{"formula": "CHCNCH adsorbed on Ru(10-11)", "xc": "rev-vdW-DF2", "Bader charge on the adsorbate (net) [e]": -0.95, "Δφ on adsorption at 0.93 nm² per adsorbate [eV]": -0.11, "highest adsorbate normal-mode frequency (harmonic approximation) [cm-1]": 2978}